crystal  space group  system  theory  result  measured
Sc₇Al₂₄SbN₃₂  No. 8  no spin  r2SCANh  ρ 3.49 g/cc  -
ZrTe₄  No. 124  -  r2SCAN  ρ 6.13 g/cc; formation energy with respect to competing phases 24 meV per atom; E_coh per atom 3.61 eV per atom; DOS at the Fermi level 0.20 per eV per atom  -
Er₃CuAl₃Ge₂  No. 189  -  r2SCAN  ρ 7.69 g/cc; formation energy with respect to competing phases -38 meV per atom; DOS at the Fermi level 0.36 per eV per atom  -
SrB2S4  P21/c  -  r2SCAN  ρ 2.97 g/cc; formation energy with respect to competing phases -18 meV per atom; E_coh per atom 4.81 eV per atom  -
ordered BSe₀.₉₃₇₅S₀.₀₆₂₅  No. 8  -  r2SCAN+D4  ρ 4.46 g/cc; formation energy with respect to competing phases 14 meV per atom  -
KCdGeAs₂  No. 2  -  r2SCAN  ρ 4.64 g/cc; formation energy with respect to competing phases -20 meV per atom; E_coh per atom 2.71 eV per atom  -
TaRu2Be  Fm-3m  -  r2SCAN  ρ 12.04 g/cc; formation energy with respect to competing phases 64 meV per atom; E_coh per atom 6.50 eV per atom; DOS at the Fermi level 0.76 per eV per atom  -
Li₂CeMnO₄  No. 119  -  r2SCAN+U  ρ 4.98 g/cc; formation energy with respect to competing phases 56 meV per atom  -
Tl₂BiSbTe₄  No. 10  -  r2SCAN+rVV10  ρ 7.63 g/cc; formation energy with respect to competing phases 2 meV per atom; E_coh per atom 2.80 eV per atom  -
Li₁₆Tl₁₅Zn₁₆NiS₃₂  No. 1  -  r2SCANh  ρ 5.28 g/cc  -
ScTa5C5  Cm  no spin  r2SCAN  ρ 12.61 g/cc; E_coh per atom 8.16 eV per atom; DOS at the Fermi level 0.332 per eV per atom  -
FeNiP  No. 189  -  r2SCAN  ρ 7.16 g/cc; formation energy with respect to competing phases 12 meV per atom; E_coh per atom 4.66 eV per atom; DOS at the Fermi level 0.42 per eV per atom  -
8-MnP₄  -  -  r2SCAN  ρ 4.12 g/cc; formation energy with respect to competing phases -65 meV per atom; E_coh per atom 3.70 eV per atom  density = 4.082 g/cm³ (monoclinic 8-layer (8L), 298 K, X-ray density)
NaZr₂AsTe₂  No. 166  -  LDA  ρ 6.25 g/cc; formation energy with respect to competing phases -52 meV per atom; DOS at the Fermi level 0.29 per eV per atom  -
Ti₄BN₂  No. 63  -  PBEsol  ρ 5.08 g/cc; formation energy with respect to competing phases 44 meV per atom; DOS at the Fermi level 0.42 per eV per atom  -
CaNbF₆  No. 166  -  r2SCAN  ρ 2.72 g/cc; formation energy with respect to competing phases 28 meV per atom; E_coh per atom 5.35 eV per atom  -